When LiBa<sub>3</sub>Os<sub>2</sub>O<sub>9</sub> (#194) is calculated with r2SCAN+DMFT at 600 K, the relative change in ρ at one-tenth of the assumed scattering rate is 20 % and the κ<sub>e</sub>(600 K) from paramagnetic DMFT is 0.7 W/(m·K).
We ran phonons at Γ and the response to a field (r2SCAN+rVV10) on Zn2TeSe (P-4m2) and found that its relative permittivity ε<sub>r</sub> (static, AMSET input) is 10.0 and its effective polar-optical-phonon (POP) energy is 28 meV.
When TiSn<sub>2</sub>O<sub>6</sub> (#136) is calculated with HSE06, on the structure from r2SCAN, of the electrons alone, at long wavelengths, the HSE06-calculated refractive-index anisotropy Δn is 0.125 and the refractive index n (HSE06) is 2.121.
We ran DFT (r2SCAN) on the (111) La<sub>4</sub>Rh<sub>3</sub>Au surface (#25) and found that its γ<sub>surf</sub> is 0.8 J/m^2.
We ran G₀W₀@r2SCAN, with spin-orbit coupling where it matters, at 300 K on Bi<sub>2</sub>SeS<sub>2</sub> (#166) (start: r²SCAN, carriers: electrons) and found that its n-type DOS effective mass m<sub>d</sub>* at the G₀W₀ level is 0.25 m_0.
We ran DFT (r2SCAN) on MnAl<sub>2</sub>O<sub>4</sub> spinel (#227) and found that its density is 4.17 g/cc, its decomposition energy ΔE<sub>d</sub> (compound minus competing phases) is -24 meV per atom and its crystal binding energy relative to isolated atoms is 6.04 eV per atom. When it is measured, the density is 4.12 g/cm³ (cubic, theoretical density).
We ran DFT (PBEsol) on Nb<sub>4</sub>O<sub>5</sub> (#137) and found that its shear modulus is 119 GPa and its Young's modulus (Y) is 308 GPa.
When Co<sub>2</sub>Si<sub>3</sub> (#194) is calculated with r2SCAN, from the Fermi surface, the average Drude plasma frequency is 5.20 eV.
We ran DFT (r2SCAN) on Sc<sub>2</sub>Zr<sub>3</sub>N<sub>4</sub> (#164) and found that its net spin moment is 0.0 μ_B/atom.
When SmAg3Te3 (#148) is calculated with r2SCAN+rVV10, the density is 7.40 g/cc and the decomposition energy ΔE<sub>d</sub> (compound minus competing phases) is 9 meV per atom.
We ran r2SCAN+rVV10 on arsenopyrite-type FeAsSe and found that its net spin moment is 0.0 μ_B/atom.
When DyNi2Ga (#51) is calculated with DFT (r2SCAN), the r2SCAN resistivity of a square wire of width 8 nm at room temperature, including any spin-orbit correction is 23.0 uOhm cm, the τ<sub>Drude</sub> (300 K, r2SCAN, SOC-corrected where applicable) is 16.5 fs, the ρ<sub>ph</sub>(77 K) from Ziman's formula (r2SCAN, with any SOC correction) is 2.70 uOhm cm, the plasma energy ħω_p (r2SCAN) is 4.33 eV, the temperature coefficient of the phonon-limited resistivity at room temperature (r2SCAN, with any spin-orbit correction) is 0.357 % per K and the maximum-to-minimum directional resistivity ratio from r2SCAN with any spin-orbit coupling correction is 1.65.
When CuAl<sub>2</sub>AsSe<sub>2</sub> (#119) is calculated with r2SCAN+rVV10, the lattice thermal conductivity along the a axis at room temperature from the Boltzmann transport equation with r2SCAN is 10.69 W/(m·K), the b-axis lattice thermal conductivity at room temperature from the Boltzmann transport equation with r2SCAN is 10.69 W/(m·K), the c-axis lattice thermal conductivity at room temperature from the Boltzmann transport equation with r2SCAN is 5.17 W/(m·K), the r2SCAN BTE mean free path Λ<sub>50</sub> at 50% thermal conductivity accumulation at room temperature is 87.4 nm, the mean κ<sub>lat</sub> at room temperature with no phonon–isotope scattering (r2SCAN phonon BTE) is 8.99 W/(m·K) and the fractional four-phonon contribution to the inverse lifetime of heat-carrying phonons at room temperature from Boltzmann transport theory at the r2SCAN level is 18.0 %.
When Sr3AlO4F (I4/mcm) is calculated with r2SCAN's bands fitted to HSE06's (with spin-orbit coupling), the bandgap of the input band structure (HSE06 with SOC) is 5.92 eV.
We ran DFT (r2SCAN) on MgPt<sub>7</sub> (#225) and found that its shear modulus is 73 GPa and its Young's modulus (Y) is 199 GPa.
We ran DFT (r2SCAN) on Y<sub>2</sub>Cu<sub>2</sub>Hg (#65) and found that its density is 8.04 g/cc, its decomposition energy ΔE<sub>d</sub> (compound minus competing phases) is -7 meV per atom, its crystal binding energy relative to isolated atoms is 3.69 eV per atom and its density of states at the Fermi energy is 0.59 per eV per atom.
When Ca<sub>2</sub>FeTaO<sub>6</sub> (#11) is calculated with DFT (r2SCAN), the shear modulus is 93 GPa and the Young's modulus (Y) is 236 GPa.
We ran TASK on CsCuO (#139) and found that its calculated min. direct gap minus E<sub>g</sub> (TASK mGGA) is 0.00 eV.
When Sc2SbTe (P63/mmc) is calculated with DFT (r2SCAN), the volume is 26 Å³/atom.
We ran an optimally tuned hybrid (PBE-based) on chalcopyrite AgAlSe<sub>2</sub> and found that its tuned short-range exact-exchange mixing parameter is 35.4 % and its spread of the WF selected for tuning is 2.34 Å².
We ran r2SCANh on Ba3Zr2O7 (I4/mmm) and found that its E<sub>form</sub> is -3.5 eV per atom.
When Y3WO7 (Cmcm) is calculated with r2SCAN+U (remark: the magnetic order is undecided), the net spin moment is 0.1 μ_B/atom.
We ran DFT (r2SCAN) on half-Heusler NbRuSb (F-43m) and found that its net spin moment is 0.0 μ_B/atom.
When the (0001) surface of As3Se2 (R-3m) is calculated with r2SCAN+rVV10, the γ<sub>surf</sub> is 0.2 J/m^2.